| crystal | space group | theory | D(E) averaged from about 0.4 eV below to about 0.4 eV above EF [states/eV per atom] |
|---|---|---|---|
| Nb3W3Mo | Cm | r2SCAN | 0.599 |